{"compound": "bare Cu(111) versus amorphous SiO2 with 4.1 OH per nm²", "system": "initial uptake of methoxo(methyl)bis(methylcyclopentadienyl)hafnium after the inhibitor pyridine (100 Pa; a full layer wherever it stays), precursor at 10 Pa", "method": "transition-state theory on optB88-vdW//r2SCAN+rVV10 (no better than guessing on published processes)", "remark": "r2SCAN+rVV10 missed its lab check on sticking probabilities; first steps on ideal surfaces, not a film's selectivity; one patch of a glass that a learned potential made; the limits are for a further step that takes 1 s or no time; the reference surface relaxed to a lower form; the slab has a lower form; this approach missed its lab check on selectivity; uptake on Cu(111) may be too low", "lower limit of log10 of the uptake rate on Cu(111) over that on SiO2 (150 °C)": -10.3, "lower limit of log10 of the uptake rate on Cu(111) over that on SiO2 (250 °C)": -9.7, "lower limit of log10 of the uptake rate on Cu(111) over that on SiO2 (350 °C)": -9.2, "upper limit of log10 of the uptake rate on Cu(111) over that on SiO2 (150 °C)": -2.1, "upper limit of log10 of the uptake rate on Cu(111) over that on SiO2 (250 °C)": -3.1, "upper limit of log10 of the uptake rate on Cu(111) over that on SiO2 (350 °C)": -3.6}